At the r2SCAN level, monoclinic PtP2O7 (platinum(IV) pyrophosphate) (#14) shows a high-frequency dielectric constant ε∞ of 3.86, an ε_ion of 2.38, a RI of 1.97, a refractive index anisotropy (Δn) of 0.177, a sub-bandgap reflectance of 0.106 and an optical polarizability of 14.2 Å³ per formula unit.

According to r2SCAN, tetragonal Rb2UO4 (rubidium monouranate) (#139) has a vibrational free energy F_vib at T = 50 K of 44 meV/atom, a vibrational free energy F_vib at T = 100 K of 40 meV/atom, a vibrational free energy F_vib at T = 200 K of 22 meV/atom, a vibrational free energy F_vib at T = 298 K of -5 meV/atom, a vibrational free energy F_vib at T = 600 K of -128 meV/atom and a vibrational free energy F_vib at T = 1000 K of -349 meV/atom.

At the r2SCAN level, Ag3SnCl2F6 (C2/m) shows an average second-order on-site IFC of Ag atoms of 71 N/m, an average second-order on-site IFC of Sn atoms of 517 N/m, an average second-order on-site IFC of Cl atoms of 69 N/m and an average second-order on-site IFC of F atoms of 111 N/m.

According to r2SCAN+U, monoclinic Mg4W2O9 (#15) has a root mean square displacement (RMSD) of O along the crystallographic a axis at 298 K of 0.075 Å, an rms displacement of O along the b axis at 298 K of 0.071 Å and a 298 K rms displacement ⟨u_c²⟩^(1/2) of oxygen atoms of 0.079 Å.